First-principles data

[LDA] Ta2NbMn3Co3Ga3 (space group Imm2) (remark: doubtful: it includes the strain energy of another functional's geometry): energy of mixing from TaMnCoGa and NbMnCoGa in the F-43m structure = -0.266 meV/atom
[PBEsol] Ga4CdSb4Se (space group No. 160): volume = 28.5 Å³/atom
[HSEsol] SnCu5 (space group No. 155) (remark: without LO-TO splitting): highest zone-center phonon frequency = 230 cm-1
[GW (G0W0@r²SCAN)] montroydite (HgO), -1% (001) biaxial strain: calculated band gap = 2.67 eV; vs measured: unstrained HgO (Pnma): band gap 2.2 eV